According to B3LYP-D4/C-PCM, the ScN model cluster ScF$_2$(H$_2$O)-NHSc(OH)$_2$(H$_2$O) at the second transition state of its scandium–nitrogen bond scission by HF in aqueous medium (3 further explicit waters, etchant at 1 mol/L, a path on which the metal first binds the new group; at this point: Sc-N breaks and H transfer) has a distance between the central Sc and the leaving N of 2.867 angstrom and a magnitude of the imaginary vibrational frequency of 165 cm-1.